{"formula": "trigonal N3Nb2Si", "sg": "P-3m1, No. 164", "xc": "PET-OMAD-S (machine-learned potential)", "E_f [eV atom⁻¹]": -0.92}
{"formula": "SnGeS4", "sg": "P2/m", "case": "sheet, 2 layers", "xc": "HSE06@PBE", "ionization potential [eV]": 7.02}